Formula	Case	Method	²⁵Mg quadrupolar coupling constant CQ [MHz]	Spin density integrated over the atom's Voronoi cell [electrons]
rock-salt MgO	vacancy–vacancy defect pair (VMg–VO), charge +1, spin 1/2, about C4v symmetry, nucleus: Mg with 6 O at 2.00 to 2.24 Å, 2.24 Å from the atom with the most spin	PBEsol on HSE06 geometries	2.64	0.005